DFT (PBEsol) gives Sc3MgO (Pm-3m, #221) a resistivity ρ at 300 K of 24.2 uOhm cm.
Measurements on ZrN (Fm-3m) find a resistivity of 13.5 μΩ cm (298 K, conductivity). DFT (PBEsol) gives rock-salt zirconium nitride (Fm-3m, #225) a resistivity ρ at 300 K of 11.1 uOhm cm.
DFT (r2SCAN) gives TaMoBeB (Amm2, #38) a resistivity ρ at 300 K of 18.8 uOhm cm.
As measured, Ti2AlN (P63/mmc) has a resistivity of 35.002 μΩ cm (MAX phase, polycrystal, conductivity of a pellet). DFT (r2SCAN) gives Ti2AlN (P63/mmc, #194) a resistivity ρ at 300 K of 17.9 uOhm cm.
DFT (PBEsol) predicts that AsTe (Fm-3m, #225) has a resistivity ρ at 300 K of 9.9 uOhm cm.
DFT (r2SCAN) gives Ir2AuBe3 (P4/mmm, #123) a resistivity ρ at 300 K of 4.8 uOhm cm.
Experiment gives Ta2C (P-3m1) a resistivity of 49 μΩ cm (293 K). DFT (PBEsol) gives α-tantalum hemicarbide (P-3m1, #164) a resistivity ρ at 300 K of 14.7 uOhm cm.
DFT (r2SCAN) predicts that Sc5SbTe4 (R-3m, #166) has a resistivity ρ at 300 K of 42.4 uOhm cm.
DFT (r2SCAN) gives Hg3Tl3S (P21/m) a resistivity ρ at 300 K of 94.8 uOhm cm.
DFT (r2SCAN) gives Ho3Cu4Sn4 (C2/m) a resistivity ρ at 300 K of 22.3 uOhm cm.
DFT (r2SCAN) predicts that Sc6O5 (C2/m, #12) has a resistivity ρ at 300 K of 85.6 uOhm cm.
DFT (PBEsol) gives CoCuAl3 (P3m1, #156) a resistivity ρ at 300 K of 6.6 uOhm cm.
DFT (r2SCAN) gives ScTi2N3 (Immm) a resistivity ρ at 300 K of 19.1 uOhm cm.
DFT (r2SCAN) predicts that NiZnSb (F-43m, #216) has a resistivity ρ at 300 K of 7.7 uOhm cm.
DFT (r2SCAN) predicts that Au3Tl2Te2 (I213, #199) has a resistivity ρ at 300 K of 66.4 uOhm cm.
When Ti3GeC2 (P63/mmc) is measured, the resistivity is 28 μΩ cm (312 MAX phase, 300 K). DFT (PBEsol) predicts that 312 MAX phase Ti3GeC2 has a resistivity ρ at 300 K of 15.3 uOhm cm.
DFT (r2SCAN) predicts that Nb2S (P4/nmm, #129) has a resistivity ρ at 300 K of 64.6 uOhm cm.
DFT (r2SCAN) gives Sc6Te2S (P21/c) a resistivity ρ at 300 K of 197.0 uOhm cm.
DFT (r2SCAN) gives YSc2O4 (Cmcm, #63) a resistivity ρ at 300 K of 56.9 uOhm cm.
DFT (r2SCAN) gives Er2GeSi2 (Immm, #71) a resistivity ρ at 300 K of 24.0 uOhm cm.
DFT (r2SCAN) predicts that Nd5Th3P8 (R-3m, #166) has a resistivity ρ at 300 K of 16.8 uOhm cm.
DFT (r2SCAN) predicts that SrCdGa (C2/m, #12) has a resistivity ρ at 300 K of 37.9 uOhm cm.
DFT (PBEsol) predicts that YZr4N4 (I4/m, #87) has a resistivity ρ at 300 K of 27.4 uOhm cm.
DFT (r2SCAN) gives Sc5SbTe5 (C2/m, #12) a resistivity ρ at 300 K of 35.8 uOhm cm.
DFT (r2SCAN) gives Pr4N3Br (P63/mmc) a resistivity ρ at 300 K of 334.4 uOhm cm.
DFT (r2SCAN) predicts that Zr4CuAs (I422) has a resistivity ρ at 300 K of 75.1 uOhm cm.
DFT (PBEsol) predicts that Zr3TlO (Cmcm, #63) has a resistivity ρ at 300 K of 55.6 uOhm cm.
DFT (r2SCAN) gives Hf3Al4C6 (R-3m, #166) a resistivity ρ at 300 K of 34.2 uOhm cm.
DFT (r2SCAN) gives TlBa5I4 (I4/m, #87) a resistivity ρ at 300 K of 91.0 uOhm cm.
DFT (PBEsol) gives SrCa2Zn2 (Cmmm) a resistivity ρ at 300 K of 23.9 uOhm cm.
DFT (r2SCAN) gives zirconium thallium carbide MAX phase a resistivity ρ at 300 K of 14.8 uOhm cm.
DFT (r2SCAN) predicts that Pd5Te6 (C2/m, #12) has a resistivity ρ at 300 K of 67.5 uOhm cm.